At the HSE06 (relaxed in HSE06) level, Cl on O's site in amorphous Ga2O3 (at an O site originally bonded to Ga at 1.86 Å, Ga at 1.86 Å, Ga at 1.91 Å) (remark: a learned potential made the glass; not checked against measurements; one site in one model; the ion has left its site, so it's more like an interstitial near a neutral vacancy; includes a lasting rearrangement of the glass) shows a (+1/-1) transition level below the conduction band of -0.02 eV.